First-principles data

1. wurtzite GaN [P63mc], interstitial Co, charge +2, spin 3/2, about C3v symmetry, nucleus: Ga with 4 N at 1.93 to 2.00 Å, 4.04 Å from the atom with the most spin, mean of 3 alike: DD-PBE0 on HSE06 geometries ⁶⁹Ga quadrupolar coupling constant C_Q 15.9 MHz, Voronoi spin population of the atom 0.005 electrons
2. monoclinic Ga2O3, chromium substituting for gallium (Cr_Ga), charge 0, spin 3/2, on the Ga site with 6 O at a mean 2.00 Å, about Cs symmetry, nucleus: Ga with 6 O at 1.94 to 2.08 Å, 3.08 Å from the atom with the most spin, mean of 2 alike: DD-PBE0 on HSE06 geometries ⁶⁹Ga quadrupolar coupling constant C_Q 10.8 MHz, Voronoi spin population of the atom 0.003 electrons
3. ZnGaInO4 [P2/m], indium vacancy defect (Vac_In), Ga and Zn ordered in rows, charge -1, spin 1, on the In site with 6 O at a mean 2.19 Å, about C2h symmetry, nucleus: Ga with 5 O at 1.86 to 2.21 Å, 3.97 Å from the atom with the most spin, mean of 4 alike: HSE06 (remark: this charge is never the stable one) ⁶⁹Ga quadrupolar coupling constant C_Q -9.82 MHz, quadrupolar asymmetry parameter η_Q 0.36, Voronoi spin population of the atom 0.000 electrons